bare (0001)-oriented cobalt surface, surface Co atom (bonded to 9 Co, and to Si and Br of the adsorbate; 0.2 Å above the adsorbate-free surface's top heavy atom) beside reacted SiBr4 (split into BrSi (on Co) and 3 × Br (on Co)), coverage = 1.19/nm2 by RPBE ΔSCF on r²SCAN+rVV10 geometries (remark: its lab check passed, but had no case like this; its calibration, in a metal, may not carry over; other products may be lower; about the mean of a spin-split line) -> core-level Co 2p3/2 binding energy (from the Fermi level, calibrated to one measured line) 778.06 eV